First-principles data

Task: estimate the DFT (r2SCAN) result for the neutral arsenic vacancy ($\mathrm{V_{As}}$) (site 2 of 2) in ordered LaAs$_{0.8}$Sb$_{0.2}$ (#71) (50-atom supercell, referenced to the pure elements).
Answer: energy of formation 3.69 eV

Task: estimate the DFT (r2SCAN) result for the neutral gallium vacancy ($\mathrm{V_{Ga}}$) (13-fold site) in Ga$_4$Pt$_2$RhBa (#166) (32-atom supercell, referenced to the pure elements).
Answer: energy of formation 1.32 eV

Q: What does hybrid DFT (HSE06) give for a zirconium atom occupying a tantalum lattice site ($\mathrm{Zr_{Ta}}$) (site 2 of 2) in MoVTa$_4$C$_4$ (#2) (1-in-12 replacement) (remark: doubtful: the cell isn't fully relaxed)?
A: The energy of substitution is -0.15 eV.

Q: What does DFT (r2SCAN) give for Zr substituting for Y in Y2ScAlN4 (C2/m) (1 in 8)?
A: The theoretical largest gap near E$_F$ is 0.716 eV and the theoretical energy gap between occupied and unoccupied states is 0.000 eV.

Task: estimate the DFT (LDA) result for the neutral silver vacancy ($\mathrm{V_{Ag}}$) (site 1 of 2) in In$_2$Ag$_2$GeSe$_6$ (#9) (44-atom supercell, referenced to the pure elements) (remark: doubtful: it includes the strain energy of another functional's geometry).
Answer: energy of formation 0.90 eV

Q: What does DFT-PBEsol give for Ga substituting for Al (site 2 of 2) in In3Al2Sb5 (R3m) (1 in 8)?
A: The energy of substitution is 0.05 eV.

Q: What does hybrid DFT (HSE06) give for a (001)-oriented surface of NbSr$_2$N$_3$ (#15) (thickness t = 6.2 Å)?
A: The theoretical VBM–CBM gap is 2.41 eV.

Task: estimate the DFT-PBEsol result for GaInBSb$_3$ (#44).
Answer: wavenumber of the lowest-lying optical phonon at the Brillouin zone centre (negative if imaginary) 35.90 cm⁻¹

Q: What does DFT-PBEsol give for ScSbSe (#129) (remark: without LO-TO splitting)?
A: The highest optical phonon frequency at Γ is 256 cm⁻¹.

Task: estimate the SevenNet-0 (machine-learned potential) result for NiCr$_2$CN (#36).
Answer: incompressibility 228 GPa

Task: estimate the PBEsol+SOC result for a (10-10)-oriented surface of InPdGd (#189) (thickness t = 6.6 Å).
Answer: specific surface energy 1.38 J/m²

Task: estimate the DFT (LDA) result for Ga$_2$Ir (#189) (remark: doubtful: it includes the strain energy of another functional's geometry).
Answer: heat of formation -0.35 eV per atom